First-principles data

compound & space group & system & method & remark & result \\
\hline
Os$_{5}$P$_{2}$Y$_{2}$ & P4/mmm & - & DFT (r2SCAN) & - & volume 16.2 Å³ per atom \\
Ge3N4 & P31c & (11-20) surface & DFT (r2SCAN) & may be polar & surface energy 2.07 J/m² \\
CTa$_{2}$Zr & Cmmm & - & DFT (r2SCAN) & - & volume 16.3 Å³ per atom \\
Ag2ZnGeTe4 & I-4 & gap: own, wavelength: 589, thickness: 500 & r2SCAN with independent particles and r2SCANh's gap, where absorption reaches 1 per μm & - & photon energy at which absorption reaches 1 per μm 1.10 eV \\
Bi$_{2}$MnNiO$_{6}$ & C2/c & - & r2SCAN+U & - & lowest optical vibration at Γ 62 cm⁻¹ \\
GeSiTe$_{3}$ & P-31m & - & HSE06 with spin-orbit coupling & - & band gap by HSE06 with spin-orbit coupling 0.00 eV; topological band gap by HSE06 0.00 eV \\
Si$_{2}$SnTe$_{6}$ & C2/c & - & AMSET without the carriers' screening of phonons (r2SCAN's bands fitted to HSE06's, with spin-orbit coupling) & - & mobility of holes at 600 K by AMSET 32 cm²/(V s); peak power factor with holes at 600 K by AMSET 5.2 μW/(cm K²); Seebeck coefficient with 10¹⁹ holes per cm³ at 600 K by AMSET 298 μV/K; peak figure of merit with holes at 600 K for an assumed lattice 0.27; mobility of holes at 600 K by AMSET along the second-best axis 25 cm²/(V s); rate at which polar phonons scatter holes in the pure crystal at 600 K 88.0 per ps \\
Nb3MoSe8 & Pm & - & r2SCAN with the coupling to phonons & - & Sommerfeld coefficient γ in r2SCAN 48.78 mJ/(mol K²) \\
BrFTl & Pm & - & DFT (r2SCAN) & - & net moment 0.00 μB per atom \\
C$_{2}$VZr & R-3m & - & DFT (r2SCAN) & - & shear modulus 188 GPa; Young's modulus 456 GPa \\
CaMnO3 & Pnma & - & DFT (r2SCAN) & - & free path beyond which half of the heat is carried at 300 K by the Boltzmann equation in r2SCAN 38.7 nm; share of the heat-carrying phonons' scattering that is by four-phonon collisions at 300 K by the Boltzmann equation in r2SCAN 6.8 % \\
Na$_{2}$O$_{3}$Zn$_{2}$ & P4$_{3}$2$_{1}$2 & - & Boltzmann equation in r2SCAN & - & share of the lattice thermal conductivity that is tunnelling between modes in r2SCAN at 300 K 17 %; ratio of the best direction's lattice thermal conductivity to the worst's at 300 K by the Boltzmann equation in r2SCAN 1.03; lattice thermal conductivity in its worst direction at 300 K by the Boltzmann equation in r2SCAN 3.57 W/(m K); mean width of the phonons, as a share of their frequency, in r2SCAN at 300 K 3.5 %; mean lattice thermal conductivity at 300 K by the Boltzmann equation in r2SCAN 3.65 W/(m K) \\
B$_{2}$CaK$_{3}$O$_{6}$ & C2/m & - & DFT (r2SCAN) & - & bulk modulus 43 GPa \\
TiRh2 & Pnma & - & phonons alone in r2SCAN, at 300 K & - & mean free path of electrons at 300 K in r2SCAN, with any correction for spin-orbit coupling 5.2 nm; phonon-limited resistivity at 300 K in r2SCAN, with any correction for spin-orbit coupling 69.20 μΩ cm \\
ordered Mg$_{0.2}$Hg$_{0.8}$Te & I-4m2 & - & TASK & - & calculated band gap 0.42 eV \\
Ag2MgGeTe4 & I-4 & temperature: 300 & Boltzmann equation in r2SCAN+rVV10 & - & mean lattice thermal conductivity at 300 K by the Boltzmann equation in r2SCAN 0.89 W/(m K); lattice thermal conductivity in its worst direction at 300 K by the Boltzmann equation in r2SCAN 0.81 W/(m K); ratio of the best direction's lattice thermal conductivity to the worst's at 300 K by the Boltzmann equation in r2SCAN 1.13; mean width of the phonons, as a share of their frequency, at 300 K by the Boltzmann equation in r2SCAN 4.27 %; share of the lattice thermal conductivity that is tunnelling between modes at 300 K by the Boltzmann equation in r2SCAN 9.61 % \\
Co$_{4}$Fe$_{5}$Ge & C2/m & (1 0 1) slab & DFT (r2SCAN) & - & surface energy 2.39 J/m² \\
CrFO$_{4}$Y & C2/m & - & r2SCAN+U & - & energy of formation -2.81 eV per atom \\
CuGaI$_{4}$ & P-42c & - & DFT (r2SCAN) & - & electronic permittivity by r2SCAN 4.91 \\
Au$_{4}$Mo$_{5}$O$_{17}$ & P-1 & - & hybrid DFT (HSE06) & - & energy of formation -1.35 eV per atom \\
α-O$_{4}$TeV & - & - & r2SCAN+U+rVV10 & - & density 5.19 g/cm³; energy above competing phases 15 meV/atom \\
Chevrel-phase Mo$_{3}$Te$_{4}$ & - & (10-11) slab & DFT (r2SCAN) & - & work function 5.07 eV \\
Cd$_{2}$Te$_{3}$Zn & Imm2 & - & r2SCAN+rVV10 & - & volume 32.3 Å³ per atom \\
Mg3MoO6 & R3 & - & hybrid DFT (HSE06) & - & calculated band gap 3.85 eV \\
Bi$_{2}$Sc$_{3}$Se & P-3m1 & - & DFT (r2SCAN) & - & density 7.07 g/cm³; energy above competing phases 45 meV/atom; cohesive energy 4.33 eV/atom; states at Fermi level 0.35 per eV per atom \\
AlCoFe$_{2}$ & P4/nmm & - & r2SCAN, with independent particles & - & film's extinction coefficient k at 365 nm 2.93; film's refractive index n at 365 nm 2.05 \\
Ge$_{7}$Os$_{3}$ & Im-3m & - & DFT (r2SCAN) & - & energy of formation 0.01 eV per atom \\
AlFe$_{3}$Sc$_{2}$ & P6$_{3}$/mmc & - & DFT (r2SCAN) & - & volume 15.3 Å³ per atom \\
Ca$_{2}$O$_{16}$Zr$_{7}$ & R-3 & - & hybrid DFT (HSE06) & - & calculated least direct gap 5.62 eV; calculated band gap with spin-orbit coupling 5.49 eV \\
Ba$_{4}$S$_{10}$Zr$_{3}$ & I4/mmm & - & r2SCAN+rVV10 & - & mean energy of the longitudinal polar phonons 35 meV; static permittivity behind the polarons 62.2 \\
Cu$_{3}$MgO$_{14}$V$_{4}$ & P1 & - & Boltzmann equation in r2SCAN+U+rVV10 & without scattering by spins & lattice thermal conductivity in r2SCAN+U with dispersion forces at 300 K in the worst direction 0.73 W/(m K); ratio of the best direction's lattice thermal conductivity to the worst's at 300 K by the Boltzmann equation in r2SCAN+U 1.96; mean lattice thermal conductivity at 300 K by the Boltzmann equation in r2SCAN+U 1.17 W/(m K) \\
Nb5AlSn2 & I4/mcm & (110) surface & DFT (r2SCAN) & - & surface energy 1.89 J/m² \\